| formula | functional | remark | upper-bound log10 k(p→∞) at 200 °C, with k in s⁻¹ | upper-bound log10 k(p→∞) at 300 °C, with k in s⁻¹ | upper-bound log10 k(p→∞) at 400 °C, with k in s⁻¹ |
|---|---|---|---|---|---|
| gas-phase reaction GaHCl2 → GaCl2 + H | a collision-limit estimate on PBE0-D3(BJ) | not checked against measurements | -17.6 | -11.6 | -7.4 |
| the gas-phase reaction GeH2F2 → GeHF2 + H | a collision-limit estimate on PBE0-D3(BJ) | not checked against measurements | -19.9 | -13.4 | -8.8 |
| gas-phase reaction GeF3Cl → GeF2Cl + F | a collision-limit estimate on ωB97M(2)//PBE0-D3(BJ) | not checked against measurements | -38.7 | -28.8 | -21.9 |
| the gas-phase reaction Mo(CO)5(SMe2) → Mo(CO)5 + Me2S | a collision-limit estimate on ωB97M(2)//PBE0-D3(BJ) | not checked against measurements | 2.5 | 5.3 | 7.3 |